DFT results

Within r2SCAN50, Sn4S2SeTe (R3m) (remark: doubtful) is found to have a calculated energy gap of 1.54 eV.